Sc3NSe3 (Pnma) by HSE06 => volume per atom 19.9 Å³ per atom